According to PET-OMAD-S (machine-learned potential), Ta₆W (C2/m) has a volume per atom of 17.4 Å3/atom.